At the harmonic transition-state theory on r²SCAN+rVV10//rev-vdW-DF2 level, the reaction Ru(CH2CHCHCH2)(PhEt)* → Ru(CH2CHCHCH)(PhEt)* + H* on Ru(10-11) (PhEt: ethylbenzene) (remark: the same calculation in rev-vdW-DF2 missed its lab check on barriers; the barrier may be far too high, as the path may not begin at the reactant's lowest pose) shows a log10 of the forward rate constant in s⁻¹ (200 °C) of 5.4, a log10 of the forward rate constant in s⁻¹ (300 °C) of 6.9, a log10 of the forward rate constant in s⁻¹ (400 °C) of 8.0, a log10 of the backward rate constant in s⁻¹ (300 °C, per site at unit coverages) of 5.1 and a log10 of the reaction probability per collision from the gas (300 °C) of 0.0.
According to DFT-r2SCAN, WSi2 (I4/mmm, No. 139) (C11b, [110](001) shear, all other σij = 0) has a strain energy (at 1.4% shear strain) of 1.8 meV/atom, a strain energy (at 3.5% shear strain) of 11.3 meV/atom, a strain energy (at 7% shear strain) of 44.9 meV/atom, a strain energy (at 10.5% shear strain) of 99.2 meV/atom, a strain energy (at 14% shear strain) of 171.8 meV/atom and a strain energy (at 17.5% shear strain) of 260.0 meV/atom.
At the ωB97M-V//PBE0-D3(BJ) level, the gas-phase reaction In(SiMe3)Cl2 → InCl2 + SiMe3 (remark: not checked against measurements) shows a bond dissociation enthalpy at 298 K of 281.7 kJ/mol, a Gibbs energy of reaction at 298 K and 1 bar of 235 kJ/mol, a Gibbs energy of reaction at 500 K and 1 bar of 201 kJ/mol and a Gibbs energy of reaction at 700 K and 1 bar of 167 kJ/mol.
According to HSE06 on r²SCAN geometries, a Zn atom (bonded to 4 O; 3.77 Å from the defect) at interstitial H (charge -1; as H on metal; nearest metals Zn at 1.7 Å, In at 1.8 Å, In at 2.4 Å, In at 3.1 Å and Zn at 3.6 Å) in amorphous In-Ga-Zn oxide (In:Ga:Zn = 2:1:2) (remark: such values missed their lab check; a learned potential made the glass; usually not the lowest form at this charge) has a quadrupole coupling C_Q of ⁶⁷Zn of -25.6 MHz.
At the RPBE level, Ta at the Σ3 (111)[1-10] symmetric tilt grain boundary in fcc Cu (one solute atom per 0.66 nm²) (remark: the same calculation in r2SCAN missed its lab check) shows a segregation energy from a substitutional site in bulk Cu (negative if bound) (most stable site) of -0.02 eV.
At the DFT-HSE06 level, V_{Ga} in 3C-GaP (charge -2, spin 1/2, about C3v symmetry, nucleus: Ga with 4 P at 2.36 to 2.37 Å, 4.5 Å from the atom with the most spin, mean of 3 alike) (remark: the isotropic part lacks core polarization) shows an isotropic ⁶⁹Ga hyperfine coupling a of -9.54 MHz and an axial ⁶⁹Ga hyperfine coupling b (A∥ = a + 2b) of -0.28 MHz.
According to r²SCAN-D4/SMD//B3LYP-D4, the aqueous-phase attack of the HF2⁻ ion that cleaves the Si–N bond of Si(NHSiH3)2(OH)-NHSiH3 (a cluster representing silicon nitride) (3 additional explicit H₂O, etchant at 1 mol L⁻¹, alternative pathway (associative) rather than the lowest found) (remark: this method missed its lab check; ωB97M-V's Si-N barriers are far below those from measured etch rates) has a Gibbs energy barrier at 25 °C (largest rise from the reactants or any minimum reached first) of 59.8 kJ/mol.
According to RPBE//r²SCAN+rVV10, the reaction HF(g) → HF(surface, split or whole) on siloxane-bridged α-quartz SiO2(0001) with 3.5 HF/nm² adsorbed on the bare surface (1.44 nm² slab cell) (remark: not checked against measurements; a rebuilt layer, which a real surface needn't reach) has a mean reaction energy (from zero up to this coverage) of -1.10 eV and a mean reaction energy (from 2.8 per nm² up to this coverage) of -1.28 eV.